First-principles data

HfO2 (Pca21), Sr on Hf's site next to Sr on Hf's site, charge -1, spin 1/2, about C1 symmetry | HSE06 (remark: the electron may be partly the host's own) | total spin-up minus spin-down population of the Hf atoms: -0.02 electrons | total spin-up minus spin-down population of the O atoms: 0.99 electrons | total spin-up minus spin-down population of the Sr atoms: 0.02 electrons